Simulation summary

At the harmonic transition-state theory on r2SCAN+rVV10//rev-vdW-DF2 level, SiOH(a) → OH(a) + Si(a) on the Ru(10-11) facet (remark: the same calculation in rev-vdW-DF2 missed its lab check on barriers) shows a lg(k_fwd/s⁻¹) at 200 °C of -2.3, a lg(k_fwd/s⁻¹) at 300 °C of 0.2, a lg(k_fwd/s⁻¹) at 400 °C of 1.9 and a log10 of the backward rate constant in site⁻¹ s⁻¹ at 300 °C and unit coverages of 4.4.